GaF<sub>3</sub>(s) in R-3c, etch reaction GaF3(s) + 3 H(Me2amd)(g) → Ga(Me2amd)3(g) + 3 HF(g) (Me2amd = N,N'-dimethylacetamidinate)
functional: HSE06-D3(BJ)//r²SCAN+rVV10
remark: only r2SCAN+rVV10 has a lab check's verdict
overall reaction energy per atom removed: 2.49 eV

a free-standing (001) film of 6 cation layers cut from polar orthorhombic (Pca21) Hf0.5Zr0.5O2, polar axis c, Hf and Zr in alternate planes, with 1 HCl taken up on each face per 26 Å² cell, faces named by its polarization as cut
functional: r²SCAN+rVV10
remark: not checked against measurements; the film left that phase as it relaxed, and what it became depends on the search; sensitive to the arrangement of H; the k-mesh can miss a band edge
ionisation energy (polarization's negative face): 7.53 eV
electron affinity (polarization's negative face): 3.58 eV

zinc-blende ZnSe, point defect Pt<sub>Zn</sub>
functional: DD-RSH-CAM
remark: spin-orbit coupling matters here, and is left out; less sure for a partly filled d or f shell
transition level above valence band (+1/0): 0.75 eV
transition level below conduction band (+1/0): 2.33 eV
transition level above valence band (0/-1): 1.95 eV
transition level below conduction band (0/-1): 1.13 eV
transition level above valence band (-1/-2): 2.74 eV
transition level below conduction band (-1/-2): 0.34 eV

shorted Hf<sub>0.5</sub>Zr<sub>0.5</sub>O<sub>2</sub>-based FeCAP (Pca21 phase, (111) orientation) with Rh(111) electrodes, 6 cation planes thick, ordered alloy, fcc Rh strained to fit the film, abrupt single-domain model, polarization counted from cubic fluorite, with 1/2 H added for each outermost cation at its top interface, polarized away from the top interface
functional: r²SCAN+rVV10
remark: not checked against measurements
out-of-plane polarization in the film's middle as a share of the bulk's: 101 %

zinc-blende GaAs in F-43m, N on As's site next to O on As's site, charge 0, spin 1/2, about Cs symmetry, nucleus: Ga with 4 As at 2.45 to 2.46 Å, 4.06 Å from the atom with the most spin, mean of 2 alike
functional: DFT-HSE06
remark: this charge is never the stable one; the isotropic part lacks core polarization
isotropic ⁶⁹Ga hyperfine coupling a: 83.4 MHz
axial ⁶⁹Ga hyperfine coupling b (A∥ = a + 2b): 5.22 MHz

w-AlN, N<sub>i</sub>–B<sub>Al</sub> pair, charge 0, spin 1/2, about Cs symmetry, nucleus: Al with 5 N at 1.86 to 2.28 Å, 2.28 Å from the atom with the most spin, mean of 2 alike
functional: DD-PBE0 on HSE06 geometries
quadrupole coupling eQVzz/h of ²⁷Al: 9.45 MHz
net spin on the atom (in its Voronoi cell): 0.018 electrons

GaF<sub>2</sub>I···SiH<sub>2</sub>FI product complex formed by gas-phase ligand exchange between GaF<sub>3</sub> and SiH<sub>2</sub>I<sub>2</sub>, singlet state
functional: ωB97X-D3(BJ)
entropy at 298 K and 1 bar relative to the separated reactants: -147.0 J/(mol K)
Ga-I distance (additional bond between the two reactants): 2.65 Å
Ga-I Mayer bond order (additional bond between the two reactants): 0.52
F-Si distance (additional bond between the two reactants): 2.25 Å
F-Si Mayer bond order (additional bond between the two reactants): 0.25
total Hirshfeld charge on the first reactant's atoms: -0.30 e

wurtzite GaN, Mn<sub>Ga</sub>–Ge<sub>Ga</sub> pair, total magnetic moment 3 μB for q = +2 and 4 μB for q = +1
functional: DD-r²SCAN
remark: the pair isn't bound at some charges
mass-weighted displacement ΔQ between the charge states (+2/+1): 1.36 amu^½ Å
largest displacement of an atom between the charge states (+2/+1): 0.14 Å

rhombohedral perovskite LaAlO<sub>3</sub>, point defect Rh<sub>La</sub>
functional: DFT-r2SCAN
remark: the spin is unsure
unpaired electrons (charge +2): 2
unpaired electrons (charge 0): 0.0
unpaired electrons (charge -1): 1
unpaired electrons (charge -2): 2
unpaired electrons (charge -3): 1
local moment on the Rh atom (charge +2, in its PAW sphere): 0.76 μB

hafnon (HfSiO<sub>4</sub>), point defect Sr<sub>Hf</sub>, chemical potentials referenced to the elemental phases
functional: DFT-HSE06
remark: a hybrid suits this metal reservoir poorly; not checked against measurements
formation energy with Fermi level in mid gap: 4.32 eV
most stable charge with Fermi level in mid gap: -2 e
formation energy with Fermi level at valence band top (charge 0): 9.78 eV
formation energy with Fermi level at valence band top (charge -2): 11.57 eV

non-crystalline In–Ga–Zn oxide with [In]:[Ga]:[Zn] = 10:1:1, In atom (with a share of the trapped electrons; neighbours O at 2.16, 2.18 and 2.19 Å; nearest metal In at 3.20 Å; 1.82 Å from the defect) at an O vacancy (charge 0; the missing O was bonded to 4 In; nearest metals In at 1.8 Å, In at 2.0 Å, In at 2.4 Å, In at 2.7 Å and In at 3.9 Å)
functional: DFT-r2SCAN
remark: not checked against measurements; a learned potential made the glass; with the core hole its sign may differ
initial-state In 1s binding-energy shift (relative to its element's mean in the defect-free film): 0.42 eV
initial-state In 1s binding-energy shift (relative to the same atom without the defect): 0.26 eV

CH3CH2CH2CH2 adsorbed on Al/Cu-terminated θ-CuAl2(101)
functional: rev-vdW-DF2
remark: this method missed its lab check
formation energy (against CH4(g) and H2(g)): 2.05 eV

anatase-structured TiO<sub>2</sub>–ZrO<sub>2</sub> ordered as a (001) superlattice, 2+1 cation planes per period, relaxed, C2/c, ideal anatase axes a ≤ b, single-domain at 0 K, no strain relaxation under field
functional: r²SCAN+rVV10 with PBEsol's Born charges and ε∞
remark: this method missed its lab check
mean static permittivity: 36.2
static permittivity normal to the layers: 21.9
static permittivity along a: 43.3
static permittivity along b: 43.3
static permittivity along c: 21.9

gaseous Sn(acac)2, name: bis(acetylacetonato)tin
functional: binary-encounter-Bethe (BEB) theory on G0W0 levels//ωB97X-D3(BJ)
remark: not checked against measurements
electron energy at the peak of the ionization cross section: 76 eV

GeH(GeH<sub>3</sub>)(OH)-GeH<sub>3</sub> germanium cluster model with its Ge-Ge bond oxidized by H<sub>2</sub>O<sub>2</sub> and HF in aqueous solution, extra explicit H2O: 3, etchant: 1 M and preassociated, oxidation: multistep
functional: ωB97M-V/C-PCM//B3LYP-D4
remark: this method missed its lab check; ωB97M-V's barriers for Ge and SiGe are far above those from measured etch rates
Gibbs energy barrier at 25 °C (largest rise from the reactants or any minimum reached first): 135.0 kJ/mol
log10 of the Eyring rate per bond in s⁻¹ (25 °C, 1 mol/L of preassociated etchant): -10.9

Mo2C in Pbcn, N migration by the interstitial mechanism, at rest N takes a site of C and pushes that atom out, in the slowest direction, along [100]
functional: r²SCAN+rVV10 + harmonic transition-state theory on rescaled r²SCAN geometries and vibrations
remark: not checked against measurements; the lowest interstitial has a host atom off its site, which may take a high barrier to reach; in the undisturbed crystal it would dissolve less, bind to vacancies more strongly and perhaps move faster; one saddle of the network is mostly a move of host atoms, with an assumed prefactor; most of the impurity would be trapped at vacancies, so a measured diffusivity would be lower; reaching this path from the most stable site may cost more
log10 of the diffusivity in m²/s (100 °C): -41.2
log10 of the diffusivity in m²/s (400 °C): -25.9
log10 of the diffusivity in m²/s (800 °C): -18.9
activation energy of diffusion (Arrhenius slope at 400 °C): 2.53 eV
log10 of the diffusion prefactor D0 in m²/s (400 °C): -7.0